Calculated properties

| Formula | System | Theory | Remark | Result |
|---|---|---|---|---|
| α-cristobalite SiO2(101) surface with 4.9 single silanol groups/nm² | reaction Al-O-H* + LaCp3 → Al-O-La(C5H5)2* + CpH (next cycle's ligand exchange; following O-H* + AlMe3 → O-AlMe2* + CH4 and then O-AlMe2* + H2O → O-AlMe(OH)* + CH4 and then O-AlMe(OH)* + H2O → O-Al(OH)2* + CH4; the grafted Al is bonded to one O and one OH of the surface), 1.63 nm² cell | r2SCAN+rVV10 | this method missed its lab check on barriers; the reference surface relaxed to a lower form; the starting fragment isn't quite the equation's | activation barrier (from the adsorbed state) 0.47 eV; transition-state energy (relative to the separated reactants) -1.12 eV; reverse barrier (from the adsorbed products) 0.64 eV; overall barrier (largest rise from any state to a later one, desorption included) 0.92 eV |
| β-Si3N4(10-10) with 4.5 NH2 and 4.5 NH per nm² | etch step (*N)3Si(NH2) + HCl(g) → (*N)2SiCl(NH2) + *NH (HCl breaking the Si-N back bond), 1.32 nm² cell | HSE06-D3(BJ)//r2SCAN+rVV10 with a CCSD(T) cluster correction | r2SCAN+rVV10 missed its lab check on barriers; a higher saddle may lie on the way; a proton is already shared or passed in the adsorbed state; the saddle covers only a later part of the step | activation barrier (from the adsorbed state) 2.33 eV |
| (110) surface of silicon with every outermost atom terminated by a single hydrogen atom | etch step (*Si)(*SiH)2SiCl + HF(g) → (*Si)(*SiH)SiClF + *SiH2 (HF breaking the Si-Si chain bond), 1.25 nm² cell | HSE06-D3(BJ)//r2SCAN+rVV10 with a ωB97M-V cluster correction | r2SCAN+rVV10 missed its lab check on barriers | activation barrier (from the adsorbed state) 2.35 eV; transition-state energy (relative to the separated reactants) 2.14 eV; reverse barrier 2.00 eV |
| otherwise H-covered 2×1 surface of 3C-SiC(001) | reaction F* + H* → HF(g) (recombinative desorption) at the two atoms of one dimer (Si-F and Si-H), 1.52 nm² cell | rev-vdW-DF2//r2SCAN+rVV10 | r2SCAN+rVV10 missed its lab check on barriers; no saddle was found | activation barrier 3.98 eV |